First-principles data

## Mn2AlSi in No. 123, point defect Sb_Si, 1 of 8 replaced
r²SCAN results
remark: doubtful: it includes the strain energy of another functional's geometry
energy of substitution: 2.79 eV

## MgZnSeTe in No. 160, point defect Br_Se, 1 of 16 replaced
GGA-PBEsol results
remark: doubtful
energy of substitution: 1.18 eV

## Mo2RhCo in P4/mmm, W substituting for Mo, 1 in 16
r²SCAN+rVV10 results
energy of substitution: 0.05 eV

## Ta3CrC4 in No. 123, point defect Fe_Cr, 1 of 4 replaced
SevenNet-l3i5 (machine-learned potential) results
energy of substitution: 0.97 eV

## perovskite CsCdF3, point defect Mg_Cd, 1 of 7 replaced
BEEF-vdW results
remark: doubtful: it includes the strain energy of another functional's geometry
energy of substitution: -3.69 eV

## CaV2O5 in No. 59, point defect N_O (next to 1 V), 1 of 20 replaced
HSE results
remark: not the ground state
energy of substitution: 3.62 eV

## GeSi7 in No. 115, point defect Co_Si (site 3 of 4), 1 of 28 replaced
revTPSS results
remark: doubtful: it includes the strain energy of another functional's geometry
energy of substitution: 1.82 eV

## A15 Mo3Ge, point defect Au_Mo, 1 of 24 replaced
PET-OMat-S (machine-learned potential) results
energy of substitution: 2.41 eV

## HgCr2Se4 in No. 141, point defect Au_Hg, 1 of 4 replaced
GGA-PBEsol results
energy of substitution: 0.48 eV

## Be2CuGaTe4 in No. 121, point defect Sb_Te, 1 of 16 replaced
PET-OMat-S (machine-learned potential) results
energy of substitution: 0.99 eV

## β-Sr2SiO4 in No. 14, point defect H_O (site 3 of 4), 1 of 16 replaced
AM05 results
remark: doubtful: it includes the strain energy of another functional's geometry
energy of substitution: 6.36 eV

## Cr3Si in Pm-3n, Ag substituting for Si, 1 in 8
PET-OMat-S (machine-learned potential) results
energy of substitution: 4.02 eV

## WP2 in Cmc21, Rh substituting for W, 1 in 12
r²SCAN+rVV10+SOC results
energy of substitution: 0.60 eV

## alpha-TeO2, point defect Sc_Te, 1 of 16 replaced
r²SCAN results
energy of substitution: -5.00 eV

## D022 TaAl3 in I4/mmm, Nb substituting for Ta, 1 in 9
r²SCAN results
energy of substitution: -0.47 eV

## Mg3Sc2Au2Zn in No. 115, point defect Ni_Zn, 1 of 4 replaced
MS-B86bl results
remark: doubtful: it includes the strain energy of another functional's geometry
energy of substitution: 0.28 eV

## Ca4Cu in No. 221, point defect Pd_Cu, 1 of 8 replaced
optB88-vdW results
remark: doubtful
energy of substitution: -1.37 eV

## Pb2SnS2Se in Pm, P substituting for S (site 4 of 4), 1 in 8
HSE results
energy of substitution: 1.57 eV

## Na2PSe3 in No. 64, point defect N_P, 1 of 4 replaced
HSE results
remark: doubtful: it includes the strain energy of another functional's geometry
energy of substitution: 3.47 eV

## Rh2ZnGe in No. 123, point defect Ir_Rh, 1 of 16 replaced
GGA-PBEsol results
energy of substitution: 0.63 eV

## PdCu4 in P42/m, Li substituting for Cu (site 2 of 4), 1 in 32
MS1 results
remark: doubtful: it includes the strain energy of another functional's geometry
energy of substitution: -0.53 eV

## W2C in P-31m, Se substituting for C (site 1 of 2), 1 in 9
r²SCAN results
energy of substitution: 5.01 eV

## CoTeS, point defect Se_S in a sheet, 1 of 12 replaced
PET-OMat-S (machine-learned potential) results
energy of substitution: -0.02 eV

## IrPtNi4Al6 in No. 1, point defect Ge_Al (site 4 of 6), 1 of 18 replaced
r²SCAN+SOC results
remark: doubtful: it includes the strain energy of another functional's geometry
energy of substitution: 1.73 eV